Simulation summary

amorphous SiO2 with 4.1 OH per nm², adsorbed product of the step O-H* + O-BCl2* → (O)2BCl* + HCl (earlier: BCl3 binds at O-H and loses Cl as HCl), coverage 0.69 per nm² by r2SCAN on r2SCAN+rVV10 geometries (remark: one small patch, and a learned potential made the glass; the surface is metastable, as it has a lower form; the product may have lower forms) -> adsorbate-induced VL shift vs. the surface before adsorption 0.02 eV